## YScAs2 in R-3m
DFT-r2SCAN results
mean Bader charge (Y): 1.81 e
mean Bader charge (Sc): 1.70 e
mean Bader charge (As): -1.75 e

## BiAuSnTe3 in P21/m
r2SCAN+rVV10 results
mean Bader charge (Bi): 0.79 e
mean Bader charge (Au): -0.29 e
mean Bader charge (Sn): 0.75 e
mean Bader charge (Te): -0.42 e

## CsGdCr2O8 in P-3m1
DFT-r2SCAN results
mean Bader charge (Cs): 0.93 e
mean Bader charge (Gd): 2.28 e
mean Bader charge (Cr): 2.21 e
mean Bader charge (O): -0.95 e

## CaBi6O4(PO4)4 in P-1
DFT-r2SCAN results
mean Bader charge (Ca): 1.67 e
mean Bader charge (Bi): 2.06 e
mean Bader charge (P): 3.86 e
mean Bader charge (O): -1.47 e